Simulation summary

According to PBEsol+DMFT at 600 K, paramagnetic, Li2Mn(CO3)(PO4) in P-1 has a largest instantaneous local moment along one axis by DMFT of 4.00 μB, a paramagnet's largest lasting local moment along one axis by DMFT of 3.93 μB and a paramagnet's gap by DMFT of 2.0 eV.
Experimentally, NiTe (NiAs type, P63/mmc) has a formation enthalpy of -37.6 kJ/mol (298 K). According to r2SCAN meta-GGA, NiAs-type NiTe in P63/mmc (no spin) has a formation energy of -0.1 eV per atom.
According to r2SCAN meta-GGA, the (110) β-Y2Si2O7 surface in C2/m has an ionization potential of 6.5 eV.
According to PBEsol+DMFT at 600 K with a fixed double counting, MoRu in Cmmm has a magnetic ions' share of the states at the poorer edge of the gap by DMFT, taken as 0 if there is no gap or a wide band sets it of 0.00 %.
According to r2SCAN meta-GGA, the (001) surface of AsSe2 in C2 has a surface energy of 0.1 J/m².
According to r²SCAN+U, Li2Mn3Si2O8 in P1 has a largest atomic moment of 4.10 μB, a magnetisation of 0.00 T and a lead of parallel spins over the best other order of -34 meV per magnetic atom.
According to HSE06 hybrid DFT, Cd3Te2Se in P3m1 has a computed least direct gap of 1.14 eV.
At the the RPA on formation and cohesion (on r²SCAN's orbitals) level, Cu3In in P63/mmc shows a cohesive energy by the RPA of 3.11 eV per atom.
At the r2SCAN meta-GGA level, inverse Heusler Fe2CoSi in F-43m shows a shear modulus of 111 GPa and a Young's modulus of 285 GPa.
At the r2SCAN meta-GGA level, CsTlSe2 in C2/c shows a density of 5.20 g/cm³ and a cohesive energy of 2.75 eV/atom.
According to r2SCAN meta-GGA, K6SrBr8 in Fm-3m has a formation energy of -2.1 eV per atom.
At the derived from the RPA on the spins' coupling (on r²SCAN+U's orbitals) level, BiNiO(AsO4) in P-1 (remark: too small to rank the orders) shows a lead of the best antiparallel order over parallel spins by the RPA of 2.7 meV per magnetic atom.